Be4Se3S (P-43m), neutral O interstitial, 64-atom cell, from the pure elements / MACE-MPA-0 (machine-learned potential) / E<sub>f</sub>: -0.81 eV
MnBi (P63/mmc), (10-10) surface, 11.0 Å film / r2SCAN meta-GGA / magnetic moment: 1.85 μB per atom
InAlPSb (R3m), neutral P vacancy, 28-atom cell / r2SCAN meta-GGA (remark: doubtful) / total magnetic moment per cell: 0.250 μ_B / max. atomic spin moment m<sub>s</sub>: 0.023 μ_B
SnSb<sub>2</sub>Te<sub>4</sub> (R-3m, No. 166) / DFT-LDA (remark: doubtful: it includes the strain energy of another functional's geometry) / heat of formation: -0.12 eV atom⁻¹; vs measured: formation enthalpy -140.4 kJ/mol (298 K, EMF)
(010)-oriented ordered Ge<sub>0.5</sub>Si<sub>0.5</sub>O<sub>2</sub> surface (Cc, No. 9), 4.4 Å thick / HSE06@PBE / calculated band-gap energy: 6.07 eV
galaxite (MnAl<sub>2</sub>O<sub>4</sub>), neutral Al vacancy (VAl), simulation box of 28 atoms / HSE06 hybrid DFT / calculated width of the largest electronic gap close to E<sub>F</sub>: 2.641 eV / calculated energy gap between occupied and unoccupied states: 0.000 eV
AuScO<sub>2</sub> (R-3m, No. 166), substitutional Pb on the Sc site (PbSc), 1 out of 7 / DFT (PBEsol) / max. atomic spin moment m<sub>s</sub>: 0.094 μ_B
FeCo (P-6m2), (11-20) surface, 8.5 Å film / DFT (PBEsol) (remark: doubtful) / avg. NN distance r<sub>NN</sub>: 2.326 Å / slab thickness between the outermost nuclei: 7.105 Å / closest atom–atom distance: 2.279 Å
(010)-oriented TiSi surface (Cmmm, No. 65), 10.3 Å thick / DFT (PBE) (remark: doubtful: it includes the strain energy of another functional's geometry) / surface energy: 1.15 J/m²
TaNb2WO8 (Cmm2), (010) surface, 10.5 Å film / r2SCAN meta-GGA / near-Fermi-level density of states (DOS, window half-width ≈ 0.2 eV): 0.370 states/eV per atom
(110)-oriented chalcopyrite AgInSe<sub>2</sub> surface (I-42d, No. 122), 13.1 Å thick / r2SCAN meta-GGA / electron affinity χ: 4.66 eV
Cu<sub>3</sub>Al (P4/mmm, No. 123), substitutional Sn on the Al site (SnAl), 1 out of 8 / DFT (PBE) / substitution energy: 1.03 eV